First-principles data

Compound; Space group; System; Method; Result; measured
cubic yttria; Ia-3, #206; -; DFT (r2SCAN); formation energy from the elements -3.9 eV/atom; formation enthalpy = -1906 kJ/mol (298 K)
NiCo4; I4/m, #87; u: 4.0, double counting: fixed, bands: pbesol, kelvin: 600; PBEsol+DMFT at 600 K with U = 4 eV and a fixed double counting; minimum of the magnetic-ion character at the VBM and at the CBM (DMFT, 0 if gapless or if the gap is set by a wide band) 0.00 %; -
GeSe3; P43; -; DFT (r2SCAN); computed electronic band gap 2.0 eV; GeSe3 (amorphous): optical gap = 2.12 eV (film, evaporated, annealed at 250 C, Tauc plot)
Ni4HgTl3O14; R-3m, #166; -; DFT (r2SCAN); "shear modulus 97 GPa; Young's modulus 251 GPa"; -
MgCu2O4; I41/amd, #141; -; DFT (r2SCAN); "ρ 4.55 g cm⁻³; decomposition energy (negative if stable) 46 meV per atom; E_coh 4.23 eV/atom"; -
Nb15Al3Sn2; P2/m; -; DFT (r2SCAN); compression modulus 166 GPa; -
ScFe3O6; Cm, #8; -; r2SCAN+U; "highest magnetic moment on any atom 3.93 μB; saturation magnetization 0.00 T; FM stabilisation energy against the most favourable competing order -188 meV per magnetic atom"; -
Pd4Co2P(001) surface; P4/mmm, #123; -; DFT (r2SCAN); electron work function 5.2 eV; -
ZnAl2TaS6; P3m1; -; r2SCAN+rVV10; "ρ 4.22 g cm⁻³; decomposition energy (negative if stable) 151 meV per atom; E_coh 4.66 eV/atom; total density of states (TDOS) at EF 0.29 per eV per atom"; -
alpha-manganese dioxide; -; -; hybrid DFT (HSE06); magnetic moment 0.0 μB per atom; -
ThFe4Al8; I4/mmm; double counting: fixed, kelvin: 600; PBEsol+DMFT at 600 K with a fixed double counting, paramagnetic; "Eg (DMFT, paramagnetic) 0.0 eV; DMFT mass enhancement 1/Z 2.79; γ_DMFT per f.u. 136.3 mJ/(mol K²); largest PM-state long-lived site magnetic moment along one axis calculated with DMFT 1.11 μB; largest equal-time local moment ⟨m_z²⟩^(1/2) from dynamical mean-field theory (DMFT) 1.99 μB"; -
FeLaGe; P-6m2, #187; -; DFT (r2SCAN); "highest magnetic moment on any atom 2.89 μB; saturation magnetization 0.00 T; spin polarization ratio at the Fermi energy (absolute value) 0.00 %; FM stabilisation energy against the most favourable competing order -36.4 meV per magnetic atom"; -
Zr4Os8Si3B; Pm-3m; -; DFT (r2SCAN); formation energy from the elements -0.2 eV/atom; -
Ni2MnGeO6; Pna21; -; r2SCAN+U; computed electronic band gap 1.8 eV; -
RuAl2MgO6; R-3, #148; -; DFT (r2SCAN); compression modulus 226 GPa; -
Al2Be7CoFe2; R-3m, #166; -; DFT (r2SCAN); "ρ 4.22 g cm⁻³; decomposition energy (negative if stable) 48 meV per atom; E_coh 4.22 eV/atom; total density of states (TDOS) at EF 0.30 per eV per atom"; -
Co2GeSi; P21; (10-1) surface, no spin; DFT (r2SCAN); electron work function 5.0 eV; -
Bi2Ge2S5; P21/m, #11; -; r2SCAN+rVV10; atomic volume 24 Å³ per atom; -
CaCrO3; Pnma; -; r2SCAN+U; atomic volume 10 Å³ per atom; -
Fe2CdTe4; I-42m, #121; -; hybrid DFT (HSE06); "computed minimum direct energy gap 1.24 eV; computed band gap with SOC 1.00 eV"; -
Mo3InN5; P63/mmc, #194; -; DFT (r2SCAN); magnetic moment 0.0 μB per atom; -
TcClF3; Cmm2, #35; -; r2SCAN+rVV10; atomic volume 16 Å³ per atom; -
RuReO4; Pnc2; (102) surface; DFT (r2SCAN); surface formation energy 1.6 J m⁻²; -
Fe2Ni4N; Cmmm; -; DFT (r2SCAN); "highest magnetic moment on any atom 3.16 μB; saturation magnetization 1.27 T; spin polarization ratio at the Fermi energy (absolute value) 42 %; FM stabilisation energy against the most favourable competing order 6 meV per magnetic atom"; -